vdW-DF2 run on CsBiS2 (R3m) finished: min. optical phonon freq. at Γ (imag. as negative) = 28.15 1/cm